DFT results

| Formula | Symmetry | System | Functional | Remark | Result |
|---|---|---|---|---|---|
| AgCu6 | I4/mmm | Li substituting for Ag, 1 in 5 | r²SCAN+SOC | doubtful: it includes the strain energy of another functional's geometry | energy of substitution -0.82 eV |
| NiBiTe | Pmn21 | (100) surface, 11.9 Å film | DFT-PBEsol | - | electronic DOS in a window of about ±0.2 eV centered on the Fermi energy 0.618 states/eV per atom |
| Sc₃BC₃(110) slab | P4/mmm, no. 123 | 4.7 Å film | DFT-HSE06 | doubtful: it includes the strain energy of another functional's geometry | surface energy σ 1.20 J m-2 |
| Ta2NbGe2 | P4/mbm | (100) surface, 10.2 Å film | WC | doubtful: it includes the strain energy of another functional's geometry | surface energy σ 2.20 J m-2 |
| Pd2Ge | I4/mmm | (101) surface, 13.3 Å film | DFT (LDA) | - | work function Φ 4.87 eV |
| scandium zirconium nitride (ScZr₄N₅) | I4/m, no. 87 | - | DFT-PBEsol | - | min. optical phonon freq. at Γ (imag. as negative) 181.3 cm⁻¹ |
| YScFe₂CGe₂ | Cm, no. 8 | neutral Fe antisite on the C site (Fe_{C}), 28-atom cell, from the pure elements | r²SCAN+rVV10 | - | ΔEf 3.46 eV |
| ScSbSe₃ | - | Cd-on-Sb substitution (Cd_{Sb}) in a sheet, 1 in 4 | r²SCAN+rVV10 | doubtful | work function Φ 6.30 eV |
| NbCo₄Cu intermetallic | F-43m, no. 216 | neutral Cu monovacancy (V_{Cu}), 24-atom cell | DFT-HSE06 | doubtful | total spin magnetic moment of the cell 23.87 μ_B |
| Y₃Lu₃Ru₄Ni₂ intermetallic | I4/mmm, no. 139 | - | HISS | - | average volume per atom 18.8 Å³ per atom |
| zirconium titanium nitride (ZrTi₃N₂) | Amm2, no. 38 | (010) slab, 10.4 Å film | DFT-HSE06 | doubtful: it includes the strain energy of another functional's geometry | surface energy σ 2.24 J m-2 |
| MnRuCoGa intermetallic | F-43m, no. 216 | neutral Co antisite on the Mn site (Co_{Mn}), 32-atom cell, from the pure elements | DFT-r2SCAN | - | ΔEf 0.46 eV |
| rubidium calcium zinc selenide (Rb₂CaZn₂Se₄) | C2/m, no. 12 | (010) slab, 4.1 Å film | HISS | - | ionisation energy 5.30 eV |
| V₅RhPt₄ intermetallic | P4/mmm, no. 123 | (110) slab, 5.7 Å film | DFT-r2SCAN | - | electronic DOS in a window of about ±0.2 eV centered on the Fermi energy 1.073 states/eV per atom |
| Al₂PSb(110) slab | I-42d, no. 122 | 4.1 Å film | DFT-PBEsol | - | conduction band minimum below the vacuum level 3.79 eV |
| FeZn intermetallic | P4/mmm, no. 123 | (110) slab, 8.9 Å film | DFT-r2SCAN | - | mean distance to the closest neighbouring atom 2.516 Å; slab thickness d between the centres of the outermost atoms 7.335 Å; min. internuclear distance 2.453 Å |
| KCuFCl₂ | I4/mcm, no. 140 | Br-on-Cl substitution (Br_{Cl}), 1 in 12 | HSEsol | - | electronic DOS in a window of about ±0.4 eV centered on the Fermi energy 0.149 states/eV per atom |
| Cs₂MgSn intermetallic | Cmcm, no. 63 | - | DFT-PBEsol | - | E_f -0.19 eV atom⁻¹ |
| NbRh₂Al₃ intermetallic | P4/mmm, no. 123 | - | DFT-PBEsol | - | stiffness matrix element C33 249.9 GPa; stiffness matrix element C44 124.5 GPa; isotropic Poisson ratio (VRH) 0.285; aggregate compressional wave velocity VP 6.474 km s⁻¹; polycrystalline transverse sound velocity 3.548 km s⁻¹; elastic-constant Debye temperature TD 486.2 K |
| FeZn₂ intermetallic | I4/mmm, no. 139 | (110) slab, 9.1 Å film | DFT-PBEsol | - | net magnetization 0.76 μB per atom |
| cubic Laves phase PuRu₂ | - | neutral Ru monovacancy (V_{Ru}), 24-atom cell | DFT (LDA) | - | electronic DOS in a window of about ±0.4 eV centered on the Fermi energy 2.304 states/eV per atom; spin polarization ratio near the Fermi energy 60.56 %; total spin magnetic moment of the cell 32.77 μ_B; highest spin moment of any atom 4.467 μ_B |
| TiSn2Pt2Se10 | P3m1 | neutral Sn vacancy (site 1 of 2), 45-atom cell | DFT-PBEsol | - | total spin magnetic moment of the cell 0.000 μ_B; highest spin moment of any atom 0.000 μ_B |
| CoSeBr | C2/m, no. 12 | 2D sheet, 1 layer | r²SCAN+rVV10 | - | me* 0.56 m_e |
| InAlTe3 | Cc | - | DFT-HSE06 | - | average volume per atom 34.9 Å³ per atom |